Computed values

Al(N(CH3)2)I2(ad) → AlI2(ad) + N(CH3)2(ad) on γ-TiAl(110) (Al termination) by RPBE//rev-vdW-DF2 (remark: this method puts whole depositions too far uphill) → energy of reaction with all species adsorbed separately 0.13 eV